First-principles data

crystal  space group  case  theory  remark  result
monoclinic ZrO2  P21/c  Rh on Zr's site, net spin 3 μB at charge +2 and 2 μB at charge +1  DD-r2SCAN + one-dimensional multiphonon theory with HSE06 coupling  the same atoms are lower as another defect; the carrier changes its orbital on the way; the host also self-traps holes; from an extrapolated curve; other routes probably dominate; such values missed their lab check badly, and real capture can be far faster  direct multiphonon capture cross-section at 300 K (hole capture at charge +1) 7e-20 cm²
hafnium(IV) oxide  #29  Y_Hf defect, spin magnetic moments of 1 and 0 μB in charge states 0 and -1, respectively  HISS + one-dimensional multiphonon theory with HSE06 coupling  the same atoms are lower as another defect; the carrier changes its orbital on the way; from an extrapolated curve; near or past the s-wave limit, so it only shows fast capture; such values missed their lab check badly, and real capture can be far faster  direct multiphonon capture cross-section at 300 K (hole capture at charge -1) 3.2e-13 cm²